RPBE + Boltzmann transport predicts that SrAg₅ [P6/mmm] (remark: the same calculation in r2SCAN missed its lab check) has an EMFP at 295 K, ∥ a (ρλ product / phonon-limited resistivity) of 13.8 nm, a λ_c at 295 K, electron mean free path from (ρλ)_c/ρ_ph,c of 17.6 nm, an a-axis electron mean free path at 295 K (current-weighted average) of 15.4 nm and a λ_e along c (current-weighted, T = 295 K) of 17.4 nm.
harmonic transition-state theory on optB88-vdW//rev-vdW-DF2 predicts that CH₂CO* dissociation to CHCO* + H* at the (110) surface of tungsten (remark: the same calculation in rev-vdW-DF2 missed its lab check on barriers) has a log10 of the forward rate constant in s⁻¹ at 200 °C of 8.0, a log10 of the forward rate constant in s⁻¹ at 300 °C of 8.9, a log10 of the forward rate constant in s⁻¹ at 400 °C of 9.5, a lg(k_rev/s⁻¹) at 300 °C, site-normalised, unit coverages of 2.5 and a common logarithm of the reaction probability per molecule striking the surface from the gas at 300 °C of 0.0.
r2SCAN+rVV10 gives MoCl₅ adsorbed on hydroxylated monoclinic ZrO₂(1̄11) with 4.5 × 10¹⁴ bridging OH per cm² (molecular adsorption, coverage 0.75 nm⁻²) (remark: a bond of the surface opens) a q_ads (Bader, net) of -0.60 e, a ΔE_vac on adsorption of 1.08 eV and an absolute Hirshfeld spin moment of the adsorbate of 1.03 Bohr magnetons.
r2SCAN ΔSCF on r2SCAN+rVV10 geometries gives an F atom (bonded to Si of the surface) of reacted MoF6 (split into F4Mo (on Ni and Si) and 2 × F (on Si)) on clean NiSi(010) (Pnma setting, b the shortest axis) (areal coverage of 0.89 per square nanometer) (remark: not checked against measurements; the thin slab distorts; the surface is metastable, as it has a lower form; other products may be lower) a BE(F 1s) + Φ(adsorbate-free surface) − BE(F 1s, F bonded to Mo in MoF₆ gas) of -3.41 eV, a F 1s initial-state shift vs. Mo-bound F in MoF₆(g), adsorbate-free surface work function added of -1.70 eV and a final-state contribution to the F 1s core-level shift relative to F bonded to Mo in gas-phase MoF₆, with the work function of the adsorbate-free surface added of -1.71 eV.
B3LYP-D4/C-PCM predicts that the third transition state in the aqueous cleavage of the Si-Si bond of Si(AsH2)(SiH3)(OH)-SiH3 (a cluster model of silicon with arsenic) by HF2⁻ (3 further explicit waters, etchant at 1 mol/L, associative path; at this point: 3 H transfers) has a r(Si–Si_leaving) of 4.052 angstrom and a magnitude of the imaginary vibrational frequency of 366 cm^-1.
PBE0-D3(BJ) gives gaseous AlH3(NEtMe2) a dipole moment of 5.17 D, an E_HOMO of -7.27 eV, a calculated HOMO–LUMO gap of 6.86 eV, a vibrational zero-point energy of 452.9 kJ/mol, a standard molar entropy at 298 K of 386 J/(mol K) and a harmonic wavenumber of the most intense infrared absorption of 757 cm^-1.
CCSD(T)//ωB97X-D3(BJ) gives the gas-phase ion-pair formation e⁻ + CNMe → NMe⁺ (rearranged) + C⁻ + e⁻ (parent molecule: methyl isocyanide) (remark: not checked against measurements) a 0 K thermochemical threshold energy of 15.06 eV.
harmonic transition-state theory on rev-vdW-DF2 gives the reaction NH3* → NH2* + H* on N/Ti-terminated TiN(100) (remark: this method missed its lab check on barriers) a log10 of the forward rate constant in s⁻¹ at 200 °C of 2.4, a log10 of the forward rate constant in s⁻¹ at 300 °C of 4.1, a log10 of the forward rate constant in s⁻¹ at 400 °C of 5.2, a lg(k_rev/s⁻¹) at 300 °C, site-normalised, unit coverages of 9.4 and a common logarithm of the reaction probability per molecule striking the surface from the gas at 300 °C of -4.4.
PBEsol on r2SCAN geometries gives the model's only Ti atom bonded to two Al, one C, one Hf and one O in the electrode in a stack of Ti₃AlC(001)–amorphous HfO₂–Ti₃AlC(001) junction (remark: atoms' shifts narrowly missed their lab check; one small model of the interface; the stack's own moments are left out) a Ti 2p binding-energy shift without final-state screening, taking the mean line inside the electrode as zero of -0.12 eV.
ωB97M-V//ωB97X-D3(BJ) predicts that the gas-phase protolysis MoCp(CO)2(NO) + N2H4 → Mo(NH2NH)(CO)2(NO) + CpH (remark: this method missed its lab check on transition metals' reaction enthalpies) has an enthalpy change of the reaction at 298 K of 136.2 kJ/mol, a reaction Gibbs energy Δ_rG at 100 °C and 1 bar of 131.9 kJ/mol, a reaction Gibbs energy Δ_rG at 200 °C and 1 bar of 130.4 kJ/mol, a reaction Gibbs energy Δ_rG at 300 °C and 1 bar of 128.8 kJ/mol and a reaction Gibbs energy Δ_rG at 400 °C and 1 bar of 127.1 kJ/mol.
PBE0-D3(BJ) on a saddle from the learned potential OrbMol-v2 gives the gas-phase oxidative addition Ru(CO)4 + H2 → RuH2(CO)4 (remark: not checked against measurements; DFT didn't confirm this saddle) a ΔE_el(separated reactants → TS) for step 1 of 2 on the singlet potential energy surface of -9.4 kJ/mol and a ΔE_el(separated reactants → TS) for step 2 of 2 on the singlet potential energy surface of -56.6 kJ/mol.
ωB97M-V//ωB97X-D3(BJ) gives the gas-phase dissociative electron attachment e⁻ + TeO2Cl2 → TeOCl2⁻ + O (remark: not checked against measurements; unsure, as CCSD(T) disagrees) a 0 K thermochemical threshold energy of -0.87 eV.
RPBE//rev-vdW-DF2 predicts that the reaction acac* → CH3C(O)CHC(CH2)O* + H* on Pt(111) (acac: acetylacetonate) has an activation barrier relative to the adsorbed reactant of 0.92 eV.
r2SCAN on HSE06 geometries gives Li substituting for In in bixbyite In₂O₃ (charge -1, spin 1/2, on the In site with 6 O at a mean 2.19 Å, about C1 symmetry, nucleus: Li with 3 O at 1.92 to 2.33 Å, part of the defect, 2.78 Å from the atom with the most spin) (remark: this charge is never the stable one) a ⁷Li isotropic hyperfine coupling constant of -2.72 MHz, an axial component b of the ⁷Li hyperfine tensor (A∥ = A_iso + 2b) of 1.14 MHz, a ⁷Li quadrupole coupling constant (QCC) of -0.16 MHz and a spin-up minus spin-down electron count in the atom's Voronoi cell of -0.002 electrons.
DFT-PBEsol predicts that As substituting for Ga in β-Ga₂O₃ (oct. Ga site, charge state 0) has a d(As–O) for the 5th–6th nearest O atoms of 2.28 angstrom and a bond-stretching force constant k between As and its 5th through 6th closest O atoms of 0.5 eV/Å².
one-shot HSE06 on r2SCAN+rVV10 orbitals and geometries gives a freestanding HfO₂ membrane with (101) faces and 5 cation layers, derived from the tetragonal P42/nmc polymorph (clean slab, indexed to a 3.6 × 3.6 × 5.2 Å bulk cell) (remark: this method missed its lab check; it may have no barrier to the lower form; only metastable; the k-mesh can miss a band edge) a bulk-referenced ionization potential (average of the two surfaces) of 8.38 eV.
ωB97M-V//PBE0-D3(BJ) predicts that the gas-phase reaction SiH3CH3 → CH3 + SiH3 (remark: not checked against measurements) has a reaction enthalpy Δ_rH at T = 298 K of 377.2 kJ/mol.
r2SCAN-D4/SMD//B3LYP-D4 gives the aqueous cleavage of the Si-Si bond of Si(OSiH3)2(SiH3)-SiH3 (a cluster model of silicon under its native oxide) by F⁻ (extra explicit waters: 3, etchant: 1 M, mechanism: associative) (remark: this method missed its lab check; no saddle was found, so a constrained structure stands in for it) an activation free energy from the separated reactants to the first transition state (Si–F bond formation) at 25 °C of 70.7 kJ/mol.
PBE0-D3(BJ)/SMD//B3LYP-D4 predicts that the cleavage of the Si–Si bond in the Si cluster model SiH₂(SiH₃)-SiH₃ by aqueous F⁻ (1 further explicit water, etchant at 1 mol/L, associative path) (remark: this method missed its lab check; with so few waters the separated reactants lie too high, so the etchant seems too reactive) has a Gibbs free energy of the reactant complex relative to the separated reactants at 25 °C of 25.2 kJ/mol, an activation free energy from the separated reactants to the first transition state (Si–F bond formation) at 25 °C of 29.1 kJ/mol, a ΔG(INT1, adduct) at 25 °C relative to separated reactants of 18.0 kJ/mol, a relative Gibbs energy of TS2 (Si-Si cleavage, 25 °C, separated reactants = 0) of 64.2 kJ/mol, a G_rel of intermediate 2 after bond scission and attachment of a new group to the center (25 °C, reference: separated reactants) of 57.9 kJ/mol and a Gibbs energy at 25 °C of the third reaction intermediate (bond broken, new group bonded to the center) minus that of the separated reactants of 64.5 kJ/mol.
HSE06 on r2SCAN+rVV10 geometries gives Gd-substituted Al₀.₆₇Sc₀.₃₃N in the layered hexagonal phase, kept flat, with Gd at 4.17% cation-site occupancy (stress-free, Al₃₀Sc₁₆Gd₂N₄₈ SQS supercell, one configuration) (remark: this method missed its lab check; 4f levels left out) a calculated E_gap (counting any defect levels) of 2.45 eV.
scalar-relativistic CCSD(T) predicts that an isolated pair of neutral Rh and Pt atoms (lowest electronic state found, head-on collision, by centre-of-mass energy) (remark: not checked against measurements; lacks spin-orbit coupling, which matters here) has a distance of closest approach at 1 eV of 1.843 angstrom, a distance of closest approach at 3 eV of 1.773 angstrom, a distance of closest approach at 10 eV of 1.630 angstrom, a distance of closest approach at 30 eV of 1.440 angstrom and a distance of closest approach at 100 eV of 1.194 angstrom.
transition-state theory on HSE06-D3(BJ)//r2SCAN+rVV10 predicts that the reaction O-H* + SiH2(NHtBu)2 → O-SiH(NHtBu)2* + H2 (first ligand exchange) on amorphous SiO₂ surface with 4.1 OH groups per square nanometer (lateral cell size 1.45 nm²) (remark: r2SCAN+rVV10 missed its lab check on barriers; one patch of a glass that a learned potential made) has a log10(k/s⁻¹) from the adsorbed state at 100 °C of -10.5, a log10(k/s⁻¹) from the adsorbed state at 200 °C of -5.7, a log10(k/s⁻¹) from the adsorbed state at 300 °C of -2.6 and a log10(k/s⁻¹) from the adsorbed state at 400 °C of -0.5.
DFT (LDA) gives wurtzite GaN co-doped with Mg (6.25% of cation sites) and Mo (2.08% of cation sites) (stress-free, Ga₄₄Mg₃MoN₄₈ SQS supercell, one configuration) (remark: the same calculation in r2SCAN+rVV10 missed its lab check) an ε∞ (E ⊥ c) of 5.92 and an extraordinary component of the high-frequency dielectric tensor, E ∥ c of 6.18.
scalar-relativistic r2SCAN predicts that a neutral Os atom interacting with a neutral Bi atom in vacuum (lowest-energy state found, ratio of the interatomic potential to the unscreened nuclear repulsion) (remark: not checked against measurements; lacks spin-orbit coupling, which matters here) has a screening function at r = 2 Å of 2.81e-05, a screening function at r = 2.2 Å of -3.93e-05 and a screening function at r = 2.4 Å of -6.28e-05.
optB88-vdW on rev-vdW-DF2 geometries gives an ordered monolayer of the phosphonic acid C2H7O3P (R-PO(OH)2 → RPO3H* + ½ H2, R = ethyl) on pristine Co(0001) (surface density 3.81 molecules per nm², 1 in each cell) (remark: not checked against measurements; noisy by about 0.05 eV) a Φ_bare of 5.23 eV.
DD-PBE0 on HSE06 geometries gives interstitial O next to B substituting for C in 4H-SiC (4H polytype, charge 0, spin 1/2, on the hexagonal site of C, about Cs symmetry, nucleus: B with 1 O at 1.40 Å and 3 Si at 1.89 to 2.09 Å, part of the defect and with the most spin) (remark: this charge is never the stable one) an isotropic ¹¹B hyperfine coupling constant of 24.7 MHz, a dipolar hyperfine coupling T of ¹¹B (A∥ = a_iso + 2T) of 29.6 MHz, a C_Q(¹¹B) of -2.48 MHz and a spin-up minus spin-down electron count in the atom's Voronoi cell of 0.422 electrons.
ωB97M-V//ωB97X-D3(BJ) predicts that the gas-phase dissociative electron attachment e⁻ + HfF(NMe2) → Hf(NMe2) + F⁻ (remark: not checked against measurements) has a 0 K thermochemical threshold energy of 3.48 eV.
r2SCAN-D4//ωB97X-D3(BJ) predicts that the gas-phase reaction e + VI → I⁺ + V + 2e (remark: not checked against measurements; includes a large, rough spin-orbit shift; a ground state's spin is unsure) has a 0 K thermochemical threshold energy of 13.99 eV.
harmonic transition-state theory on RPBE//rev-vdW-DF2 gives splitting of SiH₂(CH₃)₂* into co-products SiH₂CH₃* and CH₃* on the (0001) face of ruthenium (remark: a bond is so stretched that an adsorbate may be little more than its pieces; it probably has a faster way to split; only an estimate, as no saddle converged; a reactant or product has no intact minimum) a lg(k_rev/s⁻¹) at 300 °C, site-normalised, unit coverages of 4.8.
r2SCAN ΔSCF predicts that an In atom (with a share of the trapped electrons; neighbours O at 2.09, 2.16, 2.18 and 2.19 Å; nearest metal Ga at 2.88 Å; 1.9 Å from the defect) at an O vacancy (charge 0; the missing O was bonded to 2 In, 1 Ga and 1 Zn; nearest metals Ga at 1.6 Å, In at 1.9 Å, Zn at 2.0 Å, In at 2.3 Å and In at 3.6 Å) in amorphous InGaZnO₄ generated with a cooling rate of 270 K/ps (remark: not checked against measurements; a learned potential made the glass) has an E_B(In 3d) − ⟨E_B(In 3d, defect-free film)⟩ of -0.18 eV.
CCSD(T)//PBE0-D3(BJ) gives the gas-phase reaction SiH3(NsBu2) + HF → SiH2F(NsBu2) + H2 a reaction enthalpy ΔH_r at T = 298 K of -146.4 kJ/mol.
CCSD(T)//ωB97X-D3(BJ) predicts that ScCl₃ + SiH₄ → Sc(SiH₃)Cl₂ + HCl (silylation, gas phase) (remark: not checked against measurements) has an enthalpy change of the reaction at 298 K of 222.5 kJ/mol.